Calculated properties

crystal  space group  case  functional  remark  result  experiment
LuNi5  P6/mmm, hexagonal  -2.4% biaxial strain parallel to (11-20)  PBEsol  -  N(E) within ~0.2 eV of E_F 1.094 states/eV per atom; spin polarization near the Fermi level -10.20 %; largest on-site spin moment 0.268 μB; E(ε) − E(0) 15.75 meV/atom; average of the two in-plane principal stresses (tension taken as positive) -8.174 GPa  -
TaVC2  P-6m2, hexagonal  -  WC  -  N(E) within ~0.2 eV of E_F 0.567 states/eV per atom; average electron speed at the Fermi level 4.457 10⁵ m/s  -
TcNBr  P-6m2  -  r²SCAN  -  N(E) within ~0.2 eV of E_F 0.793 states/eV per atom  -
AuAg  R-3m, rhombohedral  -  vdW-DF  -  N(E) within ~0.2 eV of E_F 0.284 states/eV per atom; average electron speed at the Fermi level 13.61 10⁵ m/s  -
W2Mo3  R-3m, rhombohedral  at 10 gigapascals  AM05  -  N(E) within ~0.2 eV of E_F 0.762 states/eV per atom  -
PtNiGeSi  P2_1/m, monoclinic  [100] axis strained uniaxially by +1%  PBE  -  N(E) within ~0.2 eV of E_F 0.366 states/eV per atom; E(ε) − E(0) 0.630 meV/atom; uniaxial stress σ (positive in tension) 1.539 GPa  -
Ag3In4  I4/mmm  -  PBEsol  -  N(E) within ~0.2 eV of E_F 0.323 states/eV per atom  -
ZrTaC2  R-3m, rhombohedral  -  PBE  -  N(E) within ~0.2 eV of E_F 0.258 states/eV per atom  -
Li3Ag  Fm-3m, cubic  -  PBE  -  N(E) within ~0.2 eV of E_F 0.375 states/eV per atom; average electron speed at the Fermi level 7.597 10⁵ m/s; energy difference ΔE with respect to the P63/mmc phase -5.63 meV/atom  -
NbReGe2Si2  Cm, monoclinic  +0.5% biaxial strain parallel to (001)  PBE  -  N(E) within ~0.2 eV of E_F 0.242 states/eV per atom  -
Mo2Al  Fm-3m, cubic  -  PBE  -  N(E) within ~0.2 eV of E_F 1.199 states/eV per atom; average electron speed at the Fermi level 3.444 10⁵ m/s  -
δ′-Ti2N  -  +3% biaxial strain parallel to (001)  PBEsol  -  N(E) within ~0.2 eV of E_F 0.521 states/eV per atom  -
Ta2Se5  Cmmm, orthorhombic  -  RPBE  -  N(E) within ~0.2 eV of E_F 0.592 states/eV per atom  -
ZrNb2IrSi4  Pm, monoclinic  -  optB88-vdW  -  N(E) within ~0.2 eV of E_F 0.584 states/eV per atom  -
Pd2Si  P-62m, hexagonal  at 7.5 gigapascals  PBE  -  N(E) within ~0.2 eV of E_F 0.224 states/eV per atom  -
Janus PtSSe  P3m1  +0.8% biaxial strain in the (0001) plane  PBE+D3(BJ)  doubtful  N(E) within ~0.2 eV of E_F 0.152 states/eV per atom  -
AlB2-type YB2  P6/mmm  -3% uniaxial strain along [11-20]  r²SCAN  -  N(E) within ~0.2 eV of E_F 0.294 states/eV per atom; average electron speed at the Fermi level 6.532 10⁵ m/s; E(ε) − E(0) 13.02 meV/atom; uniaxial stress σ (positive in tension) -11.52 GPa  -
Co4InAlB4  Cmmm, orthorhombic  -  AM05  -  N(E) within ~0.2 eV of E_F 0.572 states/eV per atom  -
rock-salt ScN  Fm-3m  -3.6% uniaxial strain along [110]  PBEsol  -  N(E) within ~0.2 eV of E_F 0.034 states/eV per atom; E(ε) − E(0) 19.22 meV/atom; uniaxial stress σ (positive in tension) -15.65 GPa  -
Hf2ZrCN2  I4/mmm, tetragonal  (001)-plane biaxial strain: -2.4%, cell clamped out of plane  revPBE  -  N(E) within ~0.2 eV of E_F 0.230 states/eV per atom  -
Heusler MnCo2Ge  -  -  PBE  -  N(E) within ~0.2 eV of E_F 0.328 states/eV per atom; average electron speed at the Fermi level 5.036 10⁵ m/s; spin polarization near the Fermi level 95.82 %; largest on-site spin moment 3.043 μB  ordered moment = 3.61 μB (for Mn, spin moment, neutron scattering)
NiCu  C2/m, monoclinic  under +3.6% shear between [001] and [010]  PBE  -  N(E) within ~0.2 eV of E_F 1.077 states/eV per atom; average electron speed at the Fermi level 2.368 10⁵ m/s; spin polarization near the Fermi level -39.65 %; largest on-site spin moment 0.194 μB; E(ε) − E(0) 3.535 meV/atom; shear stress 2.765 GPa  -
CoNiAl2  P4/mmm, tetragonal  -2.4% biaxial strain parallel to (110)  LAK  -  N(E) within ~0.2 eV of E_F 0.259 states/eV per atom; average electron speed at the Fermi level 7.111 10⁵ m/s; spin polarization near the Fermi level 17.51 %; largest on-site spin moment 1.167 μB  -
Cu4Al3  C2/m, monoclinic  +2% biaxial strain parallel to (001)  LDA  -  N(E) within ~0.2 eV of E_F 0.269 states/eV per atom  -